{"formula": "ordered AlP₀.₇₅As₀.₂₅", "sg": "R3̄m", "xc": "HSE06", "stiffness matrix element C33 [GPa]": 187.7, "stiffness matrix element C44 [GPa]": 65.54, "Poisson's ratio (Voigt–Reuss–Hill average)": 0.249, "longitudinal acoustic velocity (polycrystalline average) [km s⁻¹]": 7.459, "transverse wave speed cT in a polycrystalline solid [km s⁻¹]": 4.311, "elastic Debye temperature θD [K]": 560.0}
{"formula": "Ga₄C₂SSe", "sg": "I4̄", "xc": "mBJ", "computed smallest direct gap [eV]": 2.346}